DFT results

Calculations on a (100)-oriented surface of Hf3Zr2Mn (space group Cmmm) (7.3 Å film) with rev-vdW-DF2 yield a density of states within about 0.2 eV of the Fermi level of 1.551 states/eV per atom.
Calculations on Mo2V3Co (space group R-3m) with SG4 yield a density of states within about 0.4 eV of the Fermi level of 1.308 states/eV per atom.